Computed values

Meep, on r2SCAN run on ZrPd₆Cu intermetallic (space group P4/mmm) finished: wire-grid extinction ratio at 193 nm = 13.9 dB, wire-grid transmittance at 193 nm = 26 %
HSE06 hybrid DFT run on Cu2BeGeTe4 (space group I-4), temperature: 300 finished: lattice thermal conductivity in its best direction at 300 K by the Boltzmann equation in HSE06 = 9.82 W/(m K), mean lattice thermal conductivity with one isotope of each element at 300 K by the Boltzmann equation in HSE06 = 10.03 W/(m K), share of the heat-carrying phonons' scattering that is by four-phonon collisions at 300 K by the Boltzmann equation in HSE06 = 13.6 %, free path beyond which half of the heat is carried at 300 K by the Boltzmann equation in HSE06 = 151.5 nm, lattice thermal conductivity along a at 300 K by the Boltzmann equation in HSE06 = 9.78 W/(m K), lattice thermal conductivity along b at 300 K by the Boltzmann equation in HSE06 = 9.78 W/(m K)
r2SCAN meta-GGA run on MnCo₇ intermetallic (space group Fm3̄m) finished: shear modulus = 68 GPa, Young's modulus = 183 GPa
r2SCAN meta-GGA run on Cu2ZnGeTe2S2 (space group P1), temperature: 300 finished: lattice thermal conductivity in its best direction at 300 K by the Boltzmann equation in r2SCAN = 6.60 W/(m K), mean lattice thermal conductivity with one isotope of each element at 300 K by the Boltzmann equation in r2SCAN = 6.21 W/(m K), share of the heat-carrying phonons' scattering that is by four-phonon collisions at 300 K by the Boltzmann equation in r2SCAN = 11.6 %, free path beyond which half of the heat is carried at 300 K by the Boltzmann equation in r2SCAN = 111.6 nm, lattice thermal conductivity along a at 300 K by the Boltzmann equation in r2SCAN = 6.02 W/(m K), lattice thermal conductivity along b at 300 K by the Boltzmann equation in r2SCAN = 5.93 W/(m K)
HSE06 hybrid DFT run on Ag₂CuS₄Sb (space group I4̄), temperature: 300 finished: lattice thermal conductivity in its best direction at 300 K by the Boltzmann equation in HSE06 = 0.89 W/(m K), mean lattice thermal conductivity with one isotope of each element at 300 K by the Boltzmann equation in HSE06 = 0.87 W/(m K), share of the heat-carrying phonons' scattering that is by four-phonon collisions at 300 K by the Boltzmann equation in HSE06 = 30.0 %, free path beyond which half of the heat is carried at 300 K by the Boltzmann equation in HSE06 = 24.1 nm, lattice thermal conductivity along a at 300 K by the Boltzmann equation in HSE06 = 0.89 W/(m K), lattice thermal conductivity along b at 300 K by the Boltzmann equation in HSE06 = 0.89 W/(m K)
r2SCAN meta-GGA run on B2 MnNi finished: shear modulus = 70 GPa, Young's modulus = 181 GPa
r2SCAN meta-GGA run on AlN₂OTi₄ (space group P6₃/mmc) finished: shear modulus = 128 GPa, Young's modulus = 317 GPa
isotropic Eliashberg theory in r2SCAN run on Hf₄ZrC₄ (hafnium zirconium carbide) (space group C2/m) finished: superconducting temperature by isotropic Eliashberg theory in r2SCAN = 0.0 K
Boltzmann equation in r2SCAN+U, with Mn's mass set to 120 run on LiNiMnO4 (space group Imma), temperature: 300, grain: 20, mass of: Mn, mass: 120.0 finished: mean width of the phonons, as a share of their frequency, at 300 K by the Boltzmann equation in r2SCAN+U, with one element's mass changed = 0.91 %, share of the lattice thermal conductivity that is tunnelling between modes at 300 K by the Boltzmann equation in r2SCAN+U, with one element's mass changed = 1.54 %, share of the heat-carrying phonons' scattering that is by four-phonon collisions at 300 K by the Boltzmann equation in r2SCAN+U, with one element's mass changed = 2.1 %, free path beyond which half of the heat is carried at 300 K by the Boltzmann equation in r2SCAN+U, with one element's mass changed = 72.1 nm
r2SCAN meta-GGA run on Ta4W3Ru (space group Pmmm), (111) surface finished: surface energy = 3.37 J/m2
r2SCAN meta-GGA run on PrRh₆Ge₄ (praseodymium rhodium germanide) (space group P6̄m2) finished: bulk modulus = 192 GPa
Boltzmann equation in the hybrid HSE06 run on YMoO₃ (yttrium molybdenum oxide) (space group Pnma), temperature: 300 finished: mean width of the phonons, as a share of their frequency, at 300 K by the Boltzmann equation in HSE06 = 4.35 %, share of the lattice thermal conductivity that is tunnelling between modes at 300 K by the Boltzmann equation in HSE06 = 22.51 %
r2SCAN+U, with HSE06's ε∞ run on gamma-Fe₂O₆W finished: static dielectric constant = 40.2
perturbation theory (r2SCAN) run on wurtzite indium monophosphide finished: electronic permittivity, as AMSET was given it = 9.3
HSE06 hybrid DFT run on Ho₃IO₄ (space group Cmcm) (remark: 4f levels left out) finished: calculated band gap = 5.50 eV
r2SCAN meta-GGA run on Cd₃ZnO₄ (cadmium zinc oxide) (space group Pmn2₁), (210) slab finished: ionization energy = 5.67 eV